formula & symmetry & case & method & result \\
\hline
orthorhombic YZrCoNiAl & #25 & 2 + 2 superlattice & PBEsol & density of states N(E) averaged over approximately E$_F$ ± 0.4 eV 0.944 states/eV per atom \\
cubic Hf$_4$C & #221 & - & HSE06 & density of states N(E) averaged over approximately E$_F$ ± 0.4 eV 0.949 states/eV per atom \\
hexagonal Sc$_4$ZrTiO$_2$ & #187 & 1 + 1 superlattice & TM & density of states N(E) averaged over approximately E$_F$ ± 0.4 eV 0.910 states/eV per atom \\
HfSn2 & Cmcm & - & LDA & density of states N(E) averaged over approximately E$_F$ ± 0.4 eV 0.395 states/eV per atom \\
hexagonal TlCuO$_2$ & #194 & - & LAK & density of states N(E) averaged over approximately E$_F$ ± 0.4 eV 0.511 states/eV per atom \\
orthorhombic TiNiPt$_2$AlGa & #25 & 2 + 2 superlattice & HSE06 & density of states N(E) averaged over approximately E$_F$ ± 0.4 eV 0.491 states/eV per atom \\
hexagonal Ba$_2$Co$_3$Rh$_3$Pb$_4$ & #191 & 2 + 2 superlattice & HISS & density of states N(E) averaged over approximately E$_F$ ± 0.4 eV 0.403 states/eV per atom; spin polarization around the Fermi energy -1.85 %; max. atomic spin moment m$_s$ 2.075 μB \\
NbS2 & R-3m & - & LDA & density of states N(E) averaged over approximately E$_F$ ± 0.4 eV 0.531 states/eV per atom \\